Simulation summary

With r²SCAN-L, we obtain for SrZrN2 (I-42d) (at a pressure of 1.5 GPa) a hole eff. mass (directional harmonic avg.) of 1.160 m_0.